First-principles data

With DFT-r2SCAN, we obtain for a Zn atom (bonded to 4 O; 3.58 Å from the defect) at an O vacancy holding one H (charge +1; as H on metal; the missing O was bonded to 1 Ga and 2 Zn; nearest metals Ga at 1.9 Å, Zn at 2.1 Å, Zn at 2.2 Å, Zn at 3.0 Å and Ga at 3.0 Å) in underdense amorphous InGaZnO$_{4}$ of density 5.24 g/cm³ (remark: such values missed their lab check; a learned potential made the glass; includes a lasting rearrangement of the glass) a ⁶⁷Zn quadrupolar coupling constant C_Q of -14.9 MHz and an electric field gradient asymmetry parameter of 0.74.